Simulation summary

## gaseous AlCl3(CO)⁺, doublet, cation of: carbonyltrichloroaluminium
ωB97X-D3(BJ) results
largest angle subtended at Al by two Cl atoms: 132 °